Calculated properties

TiSn₃S₄Te₂Se₂ [C2/m] by PET-OMAD-S (machine-learned potential) => bulk modulus K 37 GPa
Al₃SbAs₂(112̄0) [P3m1], slab thickness = 8.3 Å by HSE06@PBE => calculated lowest direct bandgap 1.833 eV
Mo2S2SeTe [P3m1], Al substituting for Mo (site 4 of 4), 1 in 12 by PET-OMat-S (machine-learned potential) (remark: doubtful: it includes the strain energy of another functional's geometry) => substitutional energy 1.99 eV
ScTaO₄ (scandium tantalum oxide) [C2/c], (010) face, slab thickness = 10.8 Å by SevenNet-0 (machine-learned potential) => surface energy per unit area 0.81 J/m²